1. Mo2GdTlO8 (P-3m1): r²SCAN distance between the nearest molybdenum and oxygen atoms 1.72 Å, distance between the nearest gadolinium and oxygen atoms 2.28 Å, distance between the nearest thallium and oxygen atoms 2.97 Å